{"compound": "cryolite-type Na3MnF6", "method": "r²SCAN+U", "mean Mn spin magnetic moment including the spin polarization it induces [μ_B]": 4}
{"compound": "Y-Ag-Zn compound Y4Ag3Zn", "space_group": "Pmm2", "method": "r2SCAN", "DOS(E_F) [per eV per atom]": 0.91}
{"compound": "Sr3AgBiO6 (strontium silver bismuth oxide)", "space_group": "R-3c", "method": "r2SCAN", "computed smallest direct band-gap energy E_g,dir [eV]": 1.76, "computed E_g (with SOC) [eV]": 1.54}
{"compound": "MoF6", "space_group": "Pnma", "method": "r²SCAN+rVV10", "E(VB) − E(VB−1) [eV]": 0.00}